Simulation summary

[r2SCAN meta-GGA] HfTaN in Cmmm: density of states within about 0.2 eV of the Fermi energy = 0.472 states/eV per atom, intraband plasma frequency ωp (isotropic average) = 4.781 eV, orientation-averaged ρλ product = 11.59 10⁻¹⁶ Ω m²
[GGA-PBEsol] KLiSe in P4/nmm (remark: without LO-TO splitting): highest-frequency Γ mode without LO–TO splitting = 370 cm^-1
[HSE06 hybrid DFT] Ba2ZnH6 in P-3m1, +2.4% biaxial strain in the (0001) plane, other dimensions held: calculated lowest direct band-gap energy E_dir = 2.527 eV
[r2SCAN meta-GGA] infinite-layer LaNiO2 (remark: doubtful): cell volume per atom = 13.1 Å3/atom